Simulation summary

Task: estimate the DFT (PBEsol) result for monoclinic Pt2AuZn6 in #12.
Answer: minimum optical phonon frequency ω_min at the Γ point (imaginary modes negative) 50.59 1/cm

Q: What does rVV10 give for monoclinic BiSb3Se4Te2 in #8?
A: The minimum optical phonon frequency ω_min at the Γ point (imaginary modes negative) is 32.99 1/cm.

Q: What does DFT (PBEsol) give for orthorhombic InGa2N2As in #44?
A: The minimum optical phonon frequency ω_min at the Γ point (imaginary modes negative) is 62.71 1/cm.

Task: estimate the SevenNet-0 (machine-learned potential) result for cubic Ti6Al2C in #225.
Answer: minimum optical phonon frequency ω_min at the Γ point (imaginary modes negative) 82.22 1/cm

Task: estimate the PET-MAD-S 1.6 (machine-learned potential) result for tetragonal Hf4PdCu in #123.
Answer: minimum optical phonon frequency ω_min at the Γ point (imaginary modes negative) 58.65 1/cm

Task: estimate the DFT (PBEsol) result for orthorhombic ordered CdS0.4Te0.6 in #44.
Answer: minimum optical phonon frequency ω_min at the Γ point (imaginary modes negative) 29.54 1/cm

Task: estimate the MACE-MPA-0 (machine-learned potential) result for orthorhombic La2TaN3O in #71.
Answer: minimum optical phonon frequency ω_min at the Γ point (imaginary modes negative) -92.73 1/cm

Q: What does MACE-MPA-0 (machine-learned potential) give for hexagonal BaPt2In in #194?
A: The minimum optical phonon frequency ω_min at the Γ point (imaginary modes negative) is 27.51 1/cm.